hafnium(IV) oxide (HfO2) (Pca21) (polar orthorhombic phase (b < c < a), resolved shear on (001) in [010], other stresses zero) was studied in HSE06 on r2SCAN geometries (remark: on a coarse k-mesh that may miss the band edges), where its band gap (at r2SCAN's highest stress) equals 5.76 eV.
Ordered B-for-Al substitution (1 per 4 Al sites) in aluminium nitride (AlN) (P63mc) (wurtzite-derived Al3BN4 supercell, neutral, Cm, B in whole (0001) planes, under (10-10)[-12-10] shear, other stress components fully relaxed) was studied in r2SCAN (remark: the cell distorts with no load, and only one orientation of that was followed; B has broken a bond, so the cell is no longer wurtzite; on a k-mesh that may miss the band edges), where its calculated band gap (from the highest filled to the lowest empty level, so zero if the guest adds carriers, at 0% shear strain) equals 3.56 eV, its calculated band gap (from the highest filled to the lowest empty level, so zero if the guest adds carriers, at 1.4% shear strain) equals 3.47 eV, its calculated band gap (from the highest filled to the lowest empty level, so zero if the guest adds carriers, at 3.5% shear strain) equals 3.33 eV, its calculated band gap (from the highest filled to the lowest empty level, so zero if the guest adds carriers, at 7% shear strain) equals 3.10 eV, its calculated band gap (from the highest filled to the lowest empty level, so zero if the guest adds carriers, at 10.5% shear strain) equals 2.82 eV and its calculated band gap (from the highest filled to the lowest empty level, so zero if the guest adds carriers, at 14% shear strain) equals 2.53 eV.
Cleavage on the (11-20) plane of SiO2 (P3121) (α-quartz structure, a corrugated cut whose sides interlock by 1.05 Å, with O outermost on both sides) was studied in r2SCAN (remark: on a k-mesh that may miss the band edges), where its calculated band gap (at a rigid opening of 0.15 Å) equals 6.41 eV, its calculated band gap (at a rigid opening of 0.3 Å) equals 6.02 eV, its calculated band gap (at a rigid opening of 0.45 Å) equals 5.45 eV, its calculated band gap (at a rigid opening of 0.56 Å) equals 4.94 eV, its calculated band gap (at a rigid opening of 0.6 Å) equals 4.73 eV and its calculated band gap (at a rigid opening of 0.8 Å) equals 3.65 eV.
Brittle cleavage on a (100) plane containing an interstitial hydrogen layer in gallium sesquioxide (Ga2O3) (C2/m) (β-Ga2O3 prototype (b shortest, a longest, β = 104°), H density 11.29 per nm² = 2 per in-plane primitive cell, neutral cell, interplanar spacing at the cut 1.83 Å, symmetric O termination) was studied in r2SCAN (remark: the guests' form in the crystal is probably only metastable; on a k-mesh that may miss the band edges), where its calculated band gap (at a rigid opening of 2.2 Å) equals 2.64 eV.